A C atom (in a molecule with no bond to the surface; bonded to H, C and S; one of 2 alike) of intact adsorbed thiophene on am-HfO2 with a surface OH concentration of 6.7 per nm² (surface coverage 0.84 nm⁻²) was studied in HSE06 ΔSCF on r2SCAN+rVV10 geometries (remark: its lab check passed, but had no case like this; one small patch, and a learned potential made the glass), where its C 1s BE (vs. E_vac of the adsorbate-free surface, one-point calibration to experiment) equals 289.71 eV. A C atom (in a molecule with no bond to the surface; bonded to 2 H and 2 C; one of 5 alike) of intact adsorbed (1,5-cyclooctadiene)(ethylcyclopentadienyl)iridium on low-cristobalite SiO2 (101) facet terminated by single silanols at 4.9/nm² (surface coverage 0.61 nm⁻²) was studied in HSE06 ΔSCF on r2SCAN+rVV10 geometries (remark: its lab check passed, but had no case like this), where its C 1s BE (vs. E_vac of the adsorbate-free surface, one-point calibration to experiment) equals 290.05 eV.